Calculated properties

Tm2Cd5Zn2 in C2/m by PBEsol, quasi-harmonic to first order => α_L (directional mean, 300 K, PBEsol) 19.1 ppm/°C, average Grüneisen parameter at 300 K (PBEsol) 2.02, PBEsol thermal pressure coefficient at 300 K 4.10 MPa/K
Hg2P2Se6 in #148 by derived from a calculation of effective masses (r2SCAN on HSE06+D3's structure, without spin-orbit coupling) => average in-plane electron effective mass (r2SCAN) 0.13 m0